## Na2CdTiO4 (I-4), (100) surface, 12.7 Å film
LDA results
remark: doubtful: it includes the strain energy of another functional's geometry
surface energy: 0.99 J/m2

## SrNiF6 (R-3m), (11-20) surface, 7.1 Å film
HISS results
remark: doubtful: it includes the strain energy of another functional's geometry
surface energy: 0.19 J/m2

## LuScO2 (R-3m), (11-20) surface, 8.6 Å film
MS-B86bl results
remark: doubtful: it includes the strain energy of another functional's geometry
surface energy: 1.07 J/m2

## baddeleyite-type TaNO (100) surface, 4.9 Å film
SevenNet-l3i5 (machine-learned potential) results
remark: doubtful
surface energy: 1.05 J/m2